First-principles data

| crystal | space group | system | functional | N(E) within ~0.4 eV of EF [states/eV per atom] |
|---|---|---|---|---|
| triclinic Pd2SeTeS2 | P1 | - | MS-PBEl | 0.191 |
| tetragonal AuSn3Sb2 | I4/mmm | neutral missing antimony atom (v_Sb), 30-atom cell | BEEF-vdW | 0.464 |
| rhombohedral TaNb5C3 | R3 | neutral missing niobium atom (v_Nb) (site 2 of 3), 36-atom cell | r2SCAN+SOC | 0.487 |
| hexagonal Au2Sb | P63/mmc | antimony-site gallium (Ga_Sb), 1 in 8 | DFT-r2SCAN | 0.356 |
| Hf6ZrCN6 | R3m | neutral N vacancy (site 6 of 6), 42-atom cell | HISS | 0.236 |
| monoclinic Ta2WGe3Si3 | C2 | neutral missing tantalum atom (v_Ta), 27-atom cell | DFT-PBEsol | 0.307 |
| trigonal LaGeI | P-3m1 | - | HISS | 0.232 |
| Y4SiSb2 | I-42d | - | DFT-r2SCAN | 0.770 |